DFT results

Task: estimate the PBEsol+DMFT result for MgNbCo2 [Fm-3m].
Answer: largest lasting moment of a d shell in the paramagnet 0.428 μB, largest instantaneous moment of a d shell 1.758 μB and mass enhancement of the quasiparticles 1.781

Task: estimate the PBEsol+DMFT result for perovskite-type CMn4 (+3.6% uniaxial strain along [001], other dimensions held).
Answer: largest lasting moment of a d shell in the paramagnet 3.024 μB and largest instantaneous moment of a d shell 3.390 μB

Q: What does PBEsol+DMFT give for tetragonal Co6InNi [P4/mmm]?
A: The largest lasting moment of a d shell in the paramagnet is 0.876 μB, the largest instantaneous moment of a d shell is 1.624 μB and the mass enhancement of the quasiparticles is 2.501.

Q: What does PBEsol+DMFT give for rhombohedral AsInMn2Pd4 [R-3m]?
A: The largest lasting moment of a d shell in the paramagnet is 4.034 μB and the largest instantaneous moment of a d shell is 4.109 μB.

Q: What does PBEsol+DMFT give for rhombohedral CuF6K [R-3]?
A: The largest lasting moment of a d shell in the paramagnet is 0.000 μB and the largest instantaneous moment of a d shell is 1.107 μB.

Task: estimate the PBEsol+DMFT result for GdNb2Al4 [I4/mmm].
Answer: largest lasting moment of a d shell in the paramagnet 0.117 μB, largest instantaneous moment of a d shell 1.756 μB and mass enhancement of the quasiparticles 1.063

Q: What does PBEsol+DMFT give for B27-titanium monoboride?
A: The largest lasting moment of a d shell in the paramagnet is 0.119 μB, the largest instantaneous moment of a d shell is 1.575 μB and the mass enhancement of the quasiparticles is 1.145.

Task: estimate the PBEsol+DMFT result for orthorhombic FeNi4V [Cmmm] (on the lattice of VFePd4).
Answer: largest lasting moment of a d shell in the paramagnet 2.202 μB and largest instantaneous moment of a d shell 2.576 μB

Task: estimate the PBEsol+DMFT result for orthorhombic CoCuSe4Sn [Imma].
Answer: largest lasting moment of a d shell in the paramagnet 0.120 μB and largest instantaneous moment of a d shell 1.337 μB

Q: What does PBEsol+DMFT give for tetragonal ordered Ba1.5Sr0.5NiPO6 [P-4m2]?
A: The largest lasting moment of a d shell in the paramagnet is 2.850 μB and the largest instantaneous moment of a d shell is 2.874 μB.

Task: estimate the PBEsol+DMFT result for orthorhombic Co3Fe3MnPt [Pmm2].
Answer: largest lasting moment of a d shell in the paramagnet 3.285 μB and largest instantaneous moment of a d shell 3.518 μB

Task: estimate the PBEsol+DMFT result for Sr2Ag2CoO2Se2 [I4/mmm].
Answer: largest lasting moment of a d shell in the paramagnet 2.698 μB and largest instantaneous moment of a d shell 2.750 μB

Q: What does PBEsol+DMFT give for tetragonal Cs2F5Fe [P4/mmm] (on the lattice of Rb2FeF5)?
A: The largest lasting moment of a d shell in the paramagnet is 4.792 μB and the largest instantaneous moment of a d shell is 4.811 μB.

Q: What does PBEsol+DMFT give for rhombohedral CoOSc2 [R-3m] (-3% uniaxial strain along [0001], other dimensions held)?
A: The largest lasting moment of a d shell in the paramagnet is 0.223 μB, the largest instantaneous moment of a d shell is 1.413 μB and the mass enhancement of the quasiparticles is 1.253.

Q: What does PBEsol+DMFT give for orthorhombic Ni5Pd3 [Cmmm]?
A: The largest lasting moment of a d shell in the paramagnet is 0.522 μB, the largest instantaneous moment of a d shell is 1.051 μB and the mass enhancement of the quasiparticles is 2.721.

Q: What does PBEsol+DMFT give for ReMoP2 [P63/mmc]?
A: The largest lasting moment of a d shell in the paramagnet is 0.000 μB, the largest instantaneous moment of a d shell is 1.712 μB and the mass enhancement of the quasiparticles is 1.031.

Q: What does PBEsol+DMFT give for rhombohedral Al4MnNi2 [R-3m]?
A: The largest lasting moment of a d shell in the paramagnet is 1.841 μB, the largest instantaneous moment of a d shell is 2.484 μB and the mass enhancement of the quasiparticles is 3.005.

Task: estimate the PBEsol+DMFT result for orthorhombic Al5FeV2 [Cmmm].
Answer: largest lasting moment of a d shell in the paramagnet 2.153 μB and largest instantaneous moment of a d shell 2.482 μB

Q: What does PBEsol+DMFT give for LTO La2NiO4?
A: The largest lasting moment of a d shell in the paramagnet is 1.802 μB and the largest instantaneous moment of a d shell is 1.863 μB.

Task: estimate the PBEsol+DMFT result for SmCo2P2 [I4/mmm] (-1.6% uniaxial strain along [001]).
Answer: largest lasting moment of a d shell in the paramagnet 0.375 μB, largest instantaneous moment of a d shell 1.390 μB and mass enhancement of the quasiparticles 1.711

Q: What does PBEsol+DMFT give for tetragonal NiPd4Pt5 [P4/mmm]?
A: The largest lasting moment of a d shell in the paramagnet is 0.340 μB, the largest instantaneous moment of a d shell is 1.074 μB and the mass enhancement of the quasiparticles is 1.192.

Q: What does PBEsol+DMFT give for trigonal GeMoO2 [P3m1] (on the lattice of MoSnO2)?
A: The largest lasting moment of a d shell in the paramagnet is 0.219 μB, the largest instantaneous moment of a d shell is 1.698 μB and the mass enhancement of the quasiparticles is 1.217.

Q: What does PBEsol+DMFT give for tetragonal Ge2Mn2Tm [I4/mmm]?
A: The largest lasting moment of a d shell in the paramagnet is 2.196 μB and the largest instantaneous moment of a d shell is 2.775 μB.

Task: estimate the PBEsol+DMFT result for orthorhombic B4Ir2Ti [Immm].
Answer: largest lasting moment of a d shell in the paramagnet 0.085 μB, largest instantaneous moment of a d shell 1.559 μB and mass enhancement of the quasiparticles 1.047

Task: estimate the PBEsol+DMFT result for Ba2IrNiCd4 [Amm2].
Answer: largest lasting moment of a d shell in the paramagnet 0.060 μB, largest instantaneous moment of a d shell 0.842 μB and mass enhancement of the quasiparticles 1.060

Task: estimate the PBEsol+DMFT result for GdVO3 [Pm-3m] (on the lattice of PrVO3).
Answer: largest lasting moment of a d shell in the paramagnet 1.458 μB, largest instantaneous moment of a d shell 1.998 μB and mass enhancement of the quasiparticles 3.695

Q: What does PBEsol+DMFT give for C15 Cr2Nb [Fd-3m]?
A: The largest lasting moment of a d shell in the paramagnet is 0.245 μB, the largest instantaneous moment of a d shell is 2.000 μB and the mass enhancement of the quasiparticles is 1.258.

Q: What does PBEsol+DMFT give for cubic AgTi [Fd-3m]?
A: The largest lasting moment of a d shell in the paramagnet is 0.658 μB, the largest instantaneous moment of a d shell is 1.802 μB and the mass enhancement of the quasiparticles is 1.482.

Task: estimate the PBEsol+DMFT result for orthorhombic Mg3MnO4 [Pmmm] (-0.8% biaxial strain in the (010) plane).
Answer: largest lasting moment of a d shell in the paramagnet 4.825 μB and largest instantaneous moment of a d shell 4.842 μB

Task: estimate the PBEsol+DMFT result for MnCo5Ga2 [I4/mmm] (+1% biaxial strain in the (110) plane).
Answer: largest lasting moment of a d shell in the paramagnet 3.275 μB and largest instantaneous moment of a d shell 3.500 μB

Task: estimate the PBEsol+DMFT result for orthorhombic MnPt7 [Cmmm] (-1.5% biaxial strain in the (001) plane).
Answer: largest lasting moment of a d shell in the paramagnet 3.881 μB and largest instantaneous moment of a d shell 3.996 μB

Q: What does PBEsol+DMFT give for orthorhombic Ge2HfNi4Si2Zr2 [Immm]?
A: The largest lasting moment of a d shell in the paramagnet is 0.056 μB, the largest instantaneous moment of a d shell is 1.003 μB and the mass enhancement of the quasiparticles is 1.166.